{"formula": "Cmmm Ta5B6(010) on P4/mbm YB4(001)", "xc": "r2SCAN+rVV10", "work per unit area to separate the interface into two free surfaces [J/m^2]": 5.68, "CPD [eV]": -0.21}
{"formula": "BaIr4S8", "sg": "C2/m", "xc": "HSE06 with spin–orbit coupling", "Seebeck coefficient α at 900 K without doping [μV/K]": -8}
{"formula": "tetragonal BaTiO3", "case": "substitutional tungsten on the titanium site (WTi)", "xc": "r2SCAN with HSE06 band edges", "remark": "further charges may be stable; By its imaginary polar vibration the perfect crystal would distort at 0 K, and these numbers are for the undistorted form", "E_c − ε(2+/+) [eV]": 0.20}
{"formula": "Pd2Cu5Au2 intermetallic", "sg": "C2/m, no. 12", "case": "Mössbauer signal from 197Au nuclei", "xc": "r²SCAN", "electric quadrupole splitting at the gold nucleus [mm/s]": 0.52, "V_zz(Au) [×10²¹ V/m²]": 4.33, "gold electric field gradient (EFG) asymmetry parameter": 0.88}
{"formula": "Fe2NiPt6 intermetallic", "sg": "Fmmm, no. 69", "xc": "r2SCAN with spin–orbit coupling", "orbital magnetic moment of iron with spins along c [μ_B]": 0.062, "orbital magnetic moment of nickel with spins along c [μ_B]": -0.001, "orbital magnetic moment of iron with spins along the a axis [μ_B]": 0.062, "orbital magnetic moment of nickel with spins along the a axis [μ_B]": 0.003}
{"formula": "AuScO2", "sg": "R-3m", "case": "197Au Mössbauer spectrum", "xc": "r²SCAN", "electric quadrupole splitting at the gold nucleus [mm/s]": -2.97, "V_zz(Au) [×10²¹ V/m²]": -28.0, "gold electric field gradient (EFG) asymmetry parameter": 0.00}
{"formula": "Sc2AuZn3 intermetallic", "sg": "Pmm2, no. 25", "case": "Mössbauer signal from 197Au nuclei", "xc": "r²SCAN", "electric quadrupole splitting at the gold nucleus [mm/s]": 4.17, "V_zz(Au) [×10²¹ V/m²]": 39.3, "gold electric field gradient (EFG) asymmetry parameter": 0.01}
{"formula": "Y2Pd3Au2", "sg": "C2/m", "case": "197Au Mössbauer spectrum", "xc": "r²SCAN", "electric quadrupole splitting at the gold nucleus [mm/s]": -1.07, "V_zz(Au) [×10²¹ V/m²]": -9.75, "gold electric field gradient (EFG) asymmetry parameter": 0.48}
{"formula": "Cd3(AsO4)2", "sg": "P21/c, no. 14", "case": "substitutional carbon on the oxygen site (CO), 4e site (0.12, 0.56, 0.11)", "xc": "r2SCAN with HSE06 band edges", "remark": "further charges may be stable", "E_c − ε(2+/+) [eV]": 1.04, "E_c − ε(+/0) [eV]": 0.46}
{"formula": "VWCoIr intermetallic", "sg": "Pmmm, no. 47", "xc": "r2SCAN with spin–orbit coupling", "orbital magnetic moment of cobalt with spins along the a axis [μ_B]": 0.053, "orbital magnetic moment of iridium with spins along the a axis [μ_B]": 0.034, "orbital magnetic moment of iridium with spins along c [μ_B]": 0.024}
{"formula": "Ca4GeN4", "sg": "P21/c, no. 14", "xc": "r2SCAN with spin–orbit coupling", "electrical conductivity per relaxation time σ/τ of the undoped material at 900 K [×10¹⁸ per Ω m s]": 0.00012}
{"formula": "In7AlP8", "sg": "F-43m", "case": "interstitial In", "xc": "r2SCAN+rVV10 with HSE06 band edges", "remark": "further charges may be stable", "ε(3+/2+) − E_v [eV]": 0.81, "E_c − ε(3+/2+) [eV]": 0.89, "ε(2+/+) − E_v [eV]": 1.17, "E_c − ε(2+/+) [eV]": 0.53, "ε(+/0) − E_v [eV]": 1.69, "E_c − ε(+/0) [eV]": 0.01}
{"formula": "ZrGeTe4", "sg": "Cmc21, no. 36", "case": "zirconium vacancy (VZr)", "xc": "HSE", "ε(0/2-) − E_v [eV]": 0.50, "E_c − ε(0/2-) [eV]": 0.25}
{"formula": "MnCo3", "sg": "I4/mmm", "xc": "r2SCAN with spin–orbit coupling", "orbital magnetic moment of manganese with spins along c [μ_B]": 0.015, "orbital magnetic moment of manganese with spins along the a axis [μ_B]": 0.015}
{"formula": "C9H14Cl3HgN", "sg": "Ama2, no. 40", "xc": "r2SCAN+rVV10", "V_zz(Hg) [×10²¹ V/m²]": -24.9, "mercury electric field gradient (EFG) asymmetry parameter": 0.66}
{"formula": "β-TeO3", "case": "substitutional niobium on the tellurium site (NbTe), host decomposition products as atomic reservoirs", "xc": "r2SCAN with HSE06 band edges", "formation energy for E_F in the middle of the band gap [eV]": 1.57}
{"formula": "P42/nmc HgI2(001) on Pbca HfO2(001)", "xc": "r2SCAN+rVV10", "work per unit area to separate the interface into two free surfaces [J/m^2]": 0.35, "minimum atom–atom distance between film and substrate [angstrom]": 2.83, "interface dipole [eV]": -0.93}
{"formula": "Ba2Ca2Sb2S", "sg": "I4/mmm, no. 139", "case": "conduction electrons", "xc": "r2SCAN with spin–orbit coupling", "remark": "The undoped crystal's own electrons and holes change the coefficient by 10 μV/K or more up to 10¹⁸ per cm³ at 900 K, and the second set's often at heavier doping and lower temperature too. Those values hang on the gap, and on giving electrons and holes the same relaxation time. r2SCAN usually makes a gap too narrow. HSE06 gives these bands a gap of 0.88 eV", "peak τ-scaled power factor σS²/τ at 900 K under the constraint abs(S) ≥ 100 μV K⁻¹ [×10¹⁰ W/(m K² s)]": 13}
{"formula": "HgUI4", "sg": "C2/c", "xc": "r2SCAN+rVV10", "V_zz(Hg) [×10²¹ V/m²]": -5.95, "mercury electric field gradient (EFG) asymmetry parameter": 0.78, "magnitude of the Hg quadrupole coupling constant [MHz]": 55.7, "highest-frequency Hg NQR line [MHz]": 30.5}
{"formula": "Ge3As2Te6", "sg": "R-3m, no. 166", "case": "conduction electrons", "xc": "r2SCAN with spin–orbit coupling", "remark": "The undoped crystal's own electrons and holes change the coefficient by 10 μV/K or more up to 10¹⁸ per cm³ at 300 K, up to 10²⁰ at 600 K and up to 10²⁰ at 900 K, and the second set's often at heavier doping and lower temperature too. Those values, of which some even have their sign reversed, hang on the gap, and on giving electrons and holes the same relaxation time. r2SCAN usually makes a gap too narrow", "peak τ-scaled power factor σS²/τ at 300 K under the constraint abs(S) ≥ 100 μV K⁻¹ [×10¹⁰ W/(m K² s)]": 12}
{"formula": "Zn2Sn2Sb3P", "sg": "C2, no. 5", "xc": "HSE06 with spin–orbit coupling", "intrinsic Seebeck coefficient along the direction of highest electrical conductivity at 300 K [μV/K]": 15}
{"formula": "lead uranium chloride (Pb2UCl8)", "sg": "C2/m, no. 12", "xc": "r2SCAN+rVV10", "conduction-band density-of-states effective mass [m0]": 10, "N_c at 300 K [cm^-3]": 8.1e+20, "E(next same-spin CB) − E(lowest CB) [eV]": 0.00, "energy separation to the opposite-spin conduction band minimum [eV]": 0.73, "hole effective mass m_p* [m0]": 42, "DOS effective mass m*_DOS (holes) [m0]": 11}
{"formula": "HfMnGe", "sg": "P-62m", "xc": "r²SCAN", "Curie point [K]": 367, "MFA critical temperature T_c [K]": 767, "Curie-Weiss temperature θ_CW [K]": 767, "spin wave (SW) bandwidth W_SW [meV]": 298}
{"formula": "lithium niobium oxide (Li8Nb2O9)", "sg": "P-1, no. 2", "case": "niobium-on-lithium antisite defect (NbLi), Wyck. 2i, x/a = 0.29, y/b = 0.63, z/c = 0.05", "xc": "r2SCAN with HSE06 band edges", "remark": "further charges may be stable", "ε(-/2-) − E_v [eV]": 4.86, "E_c − ε(-/2-) [eV]": 0.08}
{"formula": "Y2NiIrB2N2", "sg": "P-4m2, no. 115", "xc": "r²SCAN", "magnitude of the B quadrupole coupling constant [MHz]": 1.07, "highest-frequency B NQR line [MHz]": 0.577}
{"formula": "Ca8Zn2Al intermetallic", "sg": "Immm, no. 71", "xc": "r²SCAN", "elastic tensor component C44 [GPa]": 9.8}
{"formula": "calcium niobium fluoride (CaNbF6)", "sg": "P-1, no. 2", "xc": "r²SCAN", "phonon contribution to the Helmholtz free energy (T = 298 K) [meV/atom]": -3}
{"formula": "6H-SiC (000-1) with a CrSi overlayer", "xc": "r²SCAN", "interface energy per unit area [J/m^2]": 1.97}
{"formula": "Ce2OsRhAs2O2", "sg": "P-4m2, no. 115", "xc": "r²SCAN", "Ce atomic magnetic moment μ(Ce) [μ_B]": 0.84}
{"formula": "MnGa3", "sg": "Pnma", "xc": "r2SCAN with spin–orbit coupling", "m_orb(Mn) for M ∥ b [μ_B]": 0.011, "orbital magnetic moment of manganese with spins along c [μ_B]": 0.010}
{"formula": "Ra2OsO5(OH)", "sg": "Cm, no. 8", "case": "Mössbauer signal from 189Os nuclei", "xc": "r²SCAN", "e²qQ for Os [mm/s]": 17.54, "V_zz(Os) [×10²¹ V/m²]": 24.6, "osmium electric field gradient (EFG) asymmetry parameter": 0.88}
{"formula": "K4AuBi", "sg": "C2/c", "case": "197Au Mössbauer spectrum", "xc": "r²SCAN", "electric quadrupole splitting at the gold nucleus [mm/s]": -2.49, "V_zz(Au) [×10²¹ V/m²]": -23.4, "gold electric field gradient (EFG) asymmetry parameter": 0.11}